DFT results

Formula & Symmetry & Method & Result \\
\hline
RuV$_2$Nb & Fm$\bar{3}$m, No. 225 & DFT (r2SCAN) & elastic constant (C11) 412 GPa; elastic constant (C12) 138 GPa; elastic constant (C44) 72.3 GPa \\
Au$_2$La$_4$O$_9$ & Pbcn, No. 60 & DFT (r2SCAN) & elastic constant (C11) 200 GPa; elastic constant (C12) 74.2 GPa; elastic constant (C13) 80.1 GPa; elastic constant (C22) 162 GPa; elastic constant (C23) 84.9 GPa; elastic constant (C33) 196 GPa \\
Ni$_7$Fe$_5$ & C2/m, No. 12 & DFT (r2SCAN) & elastic constant (C11) 339 GPa; elastic constant (C12) 187 GPa; elastic constant (C13) 105 GPa; elastic constant (C22) 260 GPa; elastic constant (C23) 113 GPa; elastic constant (C33) 359 GPa \\
MgNa$_2$SiO$_4$ & Pc, No. 7 & DFT (r2SCAN) & elastic constant (C44) 51.1 GPa; elastic constant (C55) 53.0 GPa; elastic constant (C66) 28.5 GPa; elastic constant (C15) -0.1 GPa; elastic constant (C25) -1.9 GPa; elastic constant (C35) 0.9 GPa \\
CuMg(SeO3)2 & C2/m & DFT (r2SCAN) & elastic constant (C11) 48.0 GPa; elastic constant (C12) 43.0 GPa; elastic constant (C13) 40.0 GPa; elastic constant (C22) 232 GPa; elastic constant (C23) 51.4 GPa; elastic constant (C33) 113 GPa \\
PbRb$_2$Br$_4$ & Pbam, No. 55 & r2SCAN+rVV10 & elastic constant (C44) 6.4 GPa; elastic constant (C55) 11.9 GPa; elastic constant (C66) 8.0 GPa \\
MoWTa$_4$ & P4/mmm, No. 123 & DFT (r2SCAN) & elastic constant (C11) 348 GPa; elastic constant (C12) 169 GPa; elastic constant (C13) 170 GPa; elastic constant (C33) 339 GPa; elastic constant (C44) 45.1 GPa; elastic constant (C66) 43.8 GPa \\
Mg2InSi & P21/m & DFT (r2SCAN) & elastic constant (C46) -3.4 GPa \\
Ag$_2$Te & P2$_1$2$_1$2$_1$, No. 19 & DFT (r2SCAN) & elastic constant (C44) 14.6 GPa; elastic constant (C55) 16.3 GPa; elastic constant (C66) 12.9 GPa \\
Th$_2$NaK$_3$O$_6$ & C2/c, No. 15 & DFT (r2SCAN) & elastic constant (C11) 129 GPa; elastic constant (C12) 61.1 GPa; elastic constant (C13) 25.8 GPa; elastic constant (C22) 128 GPa; elastic constant (C23) 25.4 GPa; elastic constant (C33) 102 GPa \\
SnFeMn$_2$ & Imm2, No. 44 & DFT (r2SCAN) & elastic constant (C11) 102 GPa; elastic constant (C12) 68.5 GPa; elastic constant (C13) 89.3 GPa; elastic constant (C22) 159 GPa; elastic constant (C23) 72.9 GPa; elastic constant (C33) 123 GPa \\
C$_{13}$H$_{24}$OS$_2$ & P2$_1$, No. 4 & r2SCAN+rVV10 & elastic constant (C44) 6.6 GPa; elastic constant (C55) 5.9 GPa; elastic constant (C66) 9.0 GPa; elastic constant (C15) -1.8 GPa; elastic constant (C25) 0.6 GPa; elastic constant (C35) -0.2 GPa \\
AlV$_{15}$ & Pm$\bar{3}$m, No. 221 & DFT (r2SCAN) & elastic constant (C11) 258 GPa; elastic constant (C12) 104 GPa; elastic constant (C44) 40.2 GPa \\
C16H16I2O14Zn2 & C2 & r2SCAN+rVV10 & elastic constant (C46) -2.3 GPa \\
Y2FeGe4 & Amm2 & DFT (r2SCAN) & elastic constant (C44) 50.0 GPa; elastic constant (C55) 55.3 GPa; elastic constant (C66) 49.6 GPa \\
Sn$_2$Au$_3$Sb$_2$ & C2/m, No. 12 & r2SCAN+rVV10 & elastic constant (C11) 111 GPa; elastic constant (C12) 60.5 GPa; elastic constant (C13) 69.2 GPa; elastic constant (C22) 121 GPa; elastic constant (C23) 70.0 GPa; elastic constant (C33) 103 GPa \\
CrAuGeSe$_3$ & Cmcm, No. 63 & DFT (r2SCAN) & elastic constant (C11) 93.6 GPa; elastic constant (C12) 35.0 GPa; elastic constant (C13) 32.0 GPa; elastic constant (C22) 61.8 GPa; elastic constant (C23) 39.9 GPa; elastic constant (C33) 190 GPa \\
In$_3$MnMg$_2$S$_8$ & C2/m, No. 12 & DFT (r2SCAN) & elastic constant (C11) 105 GPa; elastic constant (C12) 52.5 GPa; elastic constant (C13) 46.2 GPa; elastic constant (C22) 121 GPa; elastic constant (C23) 43.9 GPa; elastic constant (C33) 129 GPa \\
Fe$_3$VTa$_2$ & P6$_3$/mmc, No. 194 & DFT (r2SCAN) & elastic constant (C11) 371 GPa; elastic constant (C12) 139 GPa; elastic constant (C13) 117 GPa; elastic constant (C33) 359 GPa; elastic constant (C44) 86.1 GPa \\
Co3(AsO4)2 & P21/c & r2SCAN+U & elastic constant (C44) 41.9 GPa; elastic constant (C55) 44.5 GPa; elastic constant (C66) 57.5 GPa; elastic constant (C15) 15.5 GPa; elastic constant (C25) 6.4 GPa; elastic constant (C35) 4.9 GPa \\
InPS2Se2 & P1 & r2SCAN+rVV10 & elastic constant (C24) -3.5 GPa; elastic constant (C25) -1.7 GPa; elastic constant (C26) 1.1 GPa; elastic constant (C34) 0.3 GPa; elastic constant (C35) -3.9 GPa; elastic constant (C36) -0.1 GPa \\
AlInLa & Immm, No. 71 & DFT (r2SCAN) & elastic constant (C44) 44.7 GPa; elastic constant (C55) 50.4 GPa; elastic constant (C66) 44.6 GPa \\
ZnCa$_2$SbAs & P2$_1$/m, No. 11 & r2SCAN+rVV10 & elastic constant (C46) 0.5 GPa \\
V$_2$MgSe$_4$ & C2/m, No. 12 & DFT (r2SCAN) & elastic constant (C44) 47.6 GPa; elastic constant (C55) 39.7 GPa; elastic constant (C66) 27.7 GPa; elastic constant (C15) -5.0 GPa; elastic constant (C25) 1.3 GPa; elastic constant (C35) -6.3 GPa \\